Simulation summary

| Formula | Symmetry | Case | Method | Remark | Result |
|---|---|---|---|---|---|
| CrFBr₂ | #71 | - | PBEsol+DMFT | - | largest lasting moment of a d shell in the paramagnet 3.072 μB; largest instantaneous moment of a d shell 3.217 μB |
| MnFe₃Al₂ | #65 | at 8 GPa | PBEsol+DMFT | - | largest lasting moment of a d shell in the paramagnet 1.770 μB; largest instantaneous moment of a d shell 2.494 μB; mass enhancement of the quasiparticles 2.764 |
| Mn2CoSi | F-43m | - | PBEsol+DMFT | - | largest lasting moment of a d shell in the paramagnet 3.058 μB; largest instantaneous moment of a d shell 3.324 μB |
| ZrNi2Si5 | I4/mmm | - | PBEsol+DMFT | - | largest lasting moment of a d shell in the paramagnet 0.049 μB; largest instantaneous moment of a d shell 0.957 μB; mass enhancement of the quasiparticles 1.066 |
| RhPd | #141 | - | PBEsol+DMFT | - | largest lasting moment of a d shell in the paramagnet 0.257 μB; largest instantaneous moment of a d shell 1.315 μB; mass enhancement of the quasiparticles 1.296 |
| Rh₂ZnCoBi₈ | #139 | - | PBEsol+DMFT | - | largest lasting moment of a d shell in the paramagnet 0.293 μB; largest instantaneous moment of a d shell 1.421 μB; mass enhancement of the quasiparticles 1.180 |
| Fe3CoPt2Ni2 | Pmmm | - | PBEsol+DMFT | - | largest lasting moment of a d shell in the paramagnet 2.417 μB; largest instantaneous moment of a d shell 2.700 μB |
| VTi₅Al₂ | #166 | - | PBEsol+DMFT | - | largest lasting moment of a d shell in the paramagnet 1.008 μB; largest instantaneous moment of a d shell 2.045 μB |
| Hf₂VS₂Se₄ | #8 | (001)-plane biaxial strain: +2%, cell clamped out of plane | PBEsol+DMFT | - | largest lasting moment of a d shell in the paramagnet 1.259 μB; largest instantaneous moment of a d shell 2.015 μB; mass enhancement of the quasiparticles 2.257 |
| C₁₀H₁₄FeN₄O₁₂ | #2 | - | PBEsol+DMFT | - | largest lasting moment of a d shell in the paramagnet 3.857 μB; largest instantaneous moment of a d shell 3.880 μB |
| Ir₃Co₄Rh | #99 | - | PBEsol+DMFT | - | largest lasting moment of a d shell in the paramagnet 1.066 μB; largest instantaneous moment of a d shell 1.698 μB; mass enhancement of the quasiparticles 2.102 |
| RuFeP₂ | #11 | +0.5% isotropic strain within the (001) plane | PBEsol+DMFT | - | largest lasting moment of a d shell in the paramagnet 0.296 μB; largest instantaneous moment of a d shell 1.647 μB; mass enhancement of the quasiparticles 1.404 |
| Hf₃Fe | #63 | +1% isotropic strain within the (001) plane | PBEsol+DMFT | - | largest lasting moment of a d shell in the paramagnet 0.243 μB; largest instantaneous moment of a d shell 1.746 μB; mass enhancement of the quasiparticles 1.117 |
| CaMg₂Co | #63 | - | PBEsol+DMFT | - | largest lasting moment of a d shell in the paramagnet 0.393 μB; largest instantaneous moment of a d shell 1.284 μB; mass enhancement of the quasiparticles 1.561 |
| C₁₂H₁₄MnN₄O₁₄ | #2 | - | PBEsol+DMFT | - | largest lasting moment of a d shell in the paramagnet 4.748 μB; largest instantaneous moment of a d shell 4.774 μB |
| Fe₂InSi | #123 | cell parameters taken from Fe₂AlSi | PBEsol+DMFT | - | largest lasting moment of a d shell in the paramagnet 0.251 μB; largest instantaneous moment of a d shell 1.587 μB; mass enhancement of the quasiparticles 1.413 |
| Co4Pt5Cu | P4/mmm | +2% biaxial strain in the (001) plane | PBEsol+DMFT | - | largest lasting moment of a d shell in the paramagnet 1.412 μB; largest instantaneous moment of a d shell 1.845 μB; mass enhancement of the quasiparticles 3.073 |
| full-Heusler MnCo₂Si | - | -1% isotropic strain within the (111) plane | PBEsol+DMFT | - | largest lasting moment of a d shell in the paramagnet 3.243 μB; largest instantaneous moment of a d shell 3.454 μB |
| VRhTe | #216 | - | PBEsol+DMFT | - | largest lasting moment of a d shell in the paramagnet 2.208 μB; largest instantaneous moment of a d shell 2.706 μB |
| In2MnZnF6 | Fm-3m | -2% uniaxial strain along [110] | PBEsol+DMFT | - | largest lasting moment of a d shell in the paramagnet 4.903 μB; largest instantaneous moment of a d shell 4.913 μB |
| NbMoCo₃Al₃ | #25 | - | PBEsol+DMFT | - | largest lasting moment of a d shell in the paramagnet 1.084 μB; largest instantaneous moment of a d shell 1.784 μB; mass enhancement of the quasiparticles 2.160 |
| NbNi2Al8 | Immm | - | PBEsol+DMFT | - | largest lasting moment of a d shell in the paramagnet 0.086 μB; largest instantaneous moment of a d shell 1.714 μB; mass enhancement of the quasiparticles 1.087 |
| molybdenum ditelluride | #11 | at 1 GPa | PBEsol+DMFT | - | largest lasting moment of a d shell in the paramagnet 0.095 μB; largest instantaneous moment of a d shell 1.754 μB; mass enhancement of the quasiparticles 1.075 |
| TiV2CrN4 | P2/m | - | PBEsol+DMFT | - | largest lasting moment of a d shell in the paramagnet 2.239 μB; largest instantaneous moment of a d shell 2.643 μB |
| Pd2Se3 | R-3m | - | PBEsol+DMFT | - | largest lasting moment of a d shell in the paramagnet 0.038 μB; largest instantaneous moment of a d shell 0.922 μB; mass enhancement of the quasiparticles 1.059 |
| FePt2Pd6 | C2/m | - | PBEsol+DMFT | - | largest lasting moment of a d shell in the paramagnet 3.062 μB; largest instantaneous moment of a d shell 3.158 μB |
| Rh₅Fe | #123 | at 15 GPa | PBEsol+DMFT | not the ground state | largest lasting moment of a d shell in the paramagnet 1.560 μB; largest instantaneous moment of a d shell 2.321 μB; mass enhancement of the quasiparticles 1.907 |
| NbMn₂Ga | #225 | - | PBEsol+DMFT | - | largest lasting moment of a d shell in the paramagnet 1.755 μB; largest instantaneous moment of a d shell 2.612 μB; mass enhancement of the quasiparticles 3.379 |
| PdHF6 | C2/m | +1.5% biaxial strain in the (001) plane | PBEsol+DMFT | - | largest lasting moment of a d shell in the paramagnet 0.581 μB; largest instantaneous moment of a d shell 1.328 μB |
| MnRu₂Ga | #166 | - | PBEsol+DMFT | - | largest lasting moment of a d shell in the paramagnet 2.838 μB; largest instantaneous moment of a d shell 3.164 μB |
| MnFeGe | #194 | - | PBEsol+DMFT | - | largest lasting moment of a d shell in the paramagnet 2.618 μB; largest instantaneous moment of a d shell 2.996 μB |
| ScIrFeB2 | I-4m2 | - | PBEsol+DMFT | - | largest lasting moment of a d shell in the paramagnet 1.174 μB; largest instantaneous moment of a d shell 2.046 μB; mass enhancement of the quasiparticles 2.043 |